Calculated properties

r2SCAN+rVV10 predicts that initially bare AlN(10-10), after replacing 1.1 N per nm² by 3 Cl each (0.93 nm² cell) (remark: from a provisional projection) has an average ICOHP of the Cl-Al bonds for added Cl coordinated to 1 Al of -7.37 eV and a ⟨ICOBI⟩(Cl–Al), added Cl, CN_Al = 1 of 0.86.